Calculated properties

cubic yttrium(III) oxide (Ia-3), Ge_Y–Si_Y complex, charge +1, spin 1/2, on the Y site with 6 O at a mean 2.28 Å and the Y site with 6 O at a mean 2.28 Å, about C1 symmetry, nucleus: O with 1 Ge at 1.85 Å and 3 Y at 2.36 to 2.48 Å, 1.85 Å from the atom with the most spin by HSE (remark: this charge is never the stable one) -> principal ¹⁷O hyperfine value (smallest in size) -19.9 MHz, principal ¹⁷O hyperfine value (middle in size) -20.2 MHz, principal ¹⁷O hyperfine value (largest in size) -47.8 MHz, core-polarization part of the isotropic ¹⁷O hyperfine coupling 6.96 MHz
H interstitial near Si3N4 on both polar faces of GaN, interface 1: Ga-face GaN(0001)/Si3N4, 3.7 Å into GaN, coordination: 1 N (q = +1), 2 Ga (q = -1) by r²SCAN (remark: one site in one model; its depth differs with its charge; the same calculation in HSE06 missed its lab check) -> transition level above valence band of GaN (+1/-1) 2.22 eV
Co(0001) (clean surface), Cl atom (in Cl4W; bonded to W, and to 2 Co of the surface; Cl-W 2.43 Å, Cl-surface Co 2.49 to 2.55 Å) of reacted WCl6 (split into Cl4W (on Co) and 2 × Cl (on Co)), surface coverage 1.19 nm⁻² by r2SCAN on r2SCAN+rVV10 geometries (remark: other products may be lower) -> Bader charge of Cl (ground state) -0.56 e, Bader charge of Cl (with the core hole, counting its charge) -0.05 e, adsorbate's gain of Bader electrons with the core hole (which overstates the charge transfer) 0.73
amorphous In-Zn oxide (In:Zn = 2:1), In atom (bonded to 4 O and 1 H; to 5 O without the defect; 2.03 Å from the defect) at an O vacancy holding one H (charge +1; as H on metal; the missing O was bonded to 3 In and 1 Zn; nearest metals In at 2.1 Å, Zn at 2.4 Å, In at 2.6 Å, In at 2.7 Å and In at 3.0 Å) by LAK on r2SCAN geometries (remark: such values missed their lab check, which had only other elements; a learned potential made the glass; includes a lasting rearrangement of the glass) -> quadrupole coupling C_Q of ¹¹⁵In -162 MHz
metathesis reaction InF3 + SiH(CH3)3 → InHF2 + SiF(CH3)3 in the gas phase by PBE0-D3(BJ)//ωB97X-D3(BJ) (remark: not checked against measurements) -> reaction enthalpy at 298 K -137.2 kJ/mol
ZnTe (zinc telluride), Va_Zn–H_i complex, charge -1, C3v symmetry, local vibrational mode: the highest of 2, mainly a stretch of Te-H by r²SCAN -> share of the mode's kinetic energy (on the defect's H) 0.99, angle of the motion from a ⟨111⟩ direction (for the defect's H) 0 degrees
intermediate of the gas-phase ligand exchange Ir(acac)(cod) + Al(CH3)2Cl → Ir(cod)Cl + Al(acac)(CH3)2, singlet, with both the old and the new bonds; acac: acetylacetonate, cod: 1,5-cyclooctadiene by ωB97X-D3(BJ) -> entropy at 298 K and 1 bar relative to the separated reactants -181.4 J/(mol K), total Hirshfeld charge on the first reactant's atoms 0.13 e
surface reaction CH2CCHCCH2* → CH2CCHCCH* + H* over η2-CuAl(001) (Al/Cu termination, b < c < a setting) by harmonic transition-state theory on rev-vdW-DF2 (remark: this method missed its lab check on barriers) -> log10 of the forward rate constant in s⁻¹ (200 °C) -0.4, log10 of the forward rate constant in s⁻¹ (300 °C) 2.0, log10 of the forward rate constant in s⁻¹ (400 °C) 3.7, log10 of the backward rate constant in s⁻¹ (300 °C, per site at unit coverages) 5.7
alpha-aluminium oxide (R-3c), Ag_i, spin-polarized, total moment 1 μB at charge state +2 and 0 μB at charge state +1 by r²SCAN (remark: the same atoms are lower as another defect; from an extrapolated curve; such barriers missed their lab check, and real ones can be far lower) -> classical capture barrier from the configuration-coordinate curves (hole capture at charge +1) 0.01 eV
an O vacancy near the interface of amorphous La2O3 on amorphous HfO2, 1.2 Å into the amorphous La2O3 from interface 1, total charge +1, reaction: H in the O vacancy → the vacancy + H on a nearby anion by HSE06 + transition-state theory with a kT/h prefactor (remark: one path at one site in one model; an end point may not be fully relaxed; may include a change elsewhere in the stack; not checked against measurements) -> log10 of the zero-point-corrected reverse rate per second (at 125 °C) 10.2, log10 of the zero-point-corrected reverse rate per second (at 400 °C) 11.6
amorphous In-Ga-Zn oxide (In:Ga:Zn = 10:1:1), Zn atom (bonded to 4 O; 3.64 Å from the defect) at interstitial H (charge -1; as H on metal; nearest metals In at 1.9 Å, In at 2.0 Å, Zn at 2.5 Å, In at 3.0 Å and In at 3.6 Å) by r²SCAN (remark: not checked against measurements; a learned potential made the glass; usually not the lowest form at this charge; without the cell's charged background, about 0.2 eV higher per unit of positive charge; with the core hole its sign may differ) -> initial-state Zn 1s binding-energy shift (relative to its element's mean in the defect-free film) 0.19 eV, initial-state Zn 1s binding-energy shift (relative to the same atom without the defect) -0.13 eV
the aqueous equilibrium [Ca(C3H2O4)(H2O)7] ⇌ [Ca(C3H2O4)(OH)(H2O)5]⁻ + H2O + H⁺, ligand, in any protonation state: malonate by r2SCAN-D4/SMD//B3LYP-D4 with 12 explicit outer waters (remark: the same calculation in ωB97M-V/SMD missed its lab check; the method's mean absolute error on like measurements is 2.6 log units) -> pKa at 25 °C 10.1
amorphous In-Ga-O with In:Ga = 3:1, In atom (bonded to 6 O; 3.48 Å from the defect) at an O vacancy holding one H (charge +1; as H on metal; the missing O was bonded to 3 In and 1 Ga; nearest metals In at 2.0 Å, In at 2.1 Å, Ga at 2.1 Å, In at 2.7 Å and Ga at 3.7 Å) by r²SCAN (remark: such values missed their lab check, which had only other elements; a learned potential made the glass) -> quadrupole coupling C_Q of ¹¹⁵In -151 MHz, field-gradient asymmetry η 0.73
a-InGaZnO (In:Ga:Zn = 4:1:1), In atom (bonded to 5 O; to 6 O without the defect; 2.64 Å from the defect) at interstitial H (charge -1; as H on metal; nearest metals In at 1.8 Å, Zn at 2.0 Å, In at 2.6 Å, Ga at 3.0 Å and Ga at 3.2 Å) by LAK on r2SCAN geometries (remark: such values missed their lab check, which had only other elements; a learned potential made the glass; usually not the lowest form at this charge) -> quadrupole coupling C_Q of ¹¹⁵In 328 MHz
first transition state in the aqueous cleavage of the Si-O bond of Si(OH)3-OC2H5 (a cluster model of deposited SiO2) by HF, 3 further explicit waters, etchant at 1 mol/L, associative path; at this point: Si-F forms by ωB97M-V/SMD//B3LYP-D4 -> Si-O Wiberg bond order (bond to the leaving group) 0.66, intrinsic atomic orbital charge on the central Si 1.91 e, intrinsic atomic orbital charge on the leaving O -0.79 e, Si-F Wiberg bond order (forming bond) 0.22
Nb at the coincidence interface of Cu(111) with Ti-terminated TiN(111), one solute atom per 0.66 nm², matched at 4:3 surface cells, rotated by 30°, TiN strained by -2.4% and -2.4% by r²SCAN (remark: this method missed its lab check; an idealized interface, with no sites tried inside the TiN; the conductor would break within itself first) -> Rice-Wang change in the work of separation per solute atom (negative if embrittling) (solute on the Cu fracture surface) 0.60 eV, change in the work of separation per area (solute on the Cu fracture surface) 0.14 J/m²